First-principles data

tetragonal (P42/nmc) Hf0.5Zr0.5O2 with Be on 9.38% of the cation sites and compensating vacancies on 4.69% of the O sites (stress-free, one quasi-random Zr15Hf14Be3O61 cell) was studied in r2SCAN+rVV10, where its effective coordination of Be atoms equals 3.5, its average bond length of Be equals 1.624 angstrom, its effective coordination of Hf atoms equals 6.5, its average bond length of Hf equals 2.126 angstrom, its effective coordination of Zr atoms equals 6.5 and its average bond length of Zr equals 2.139 angstrom.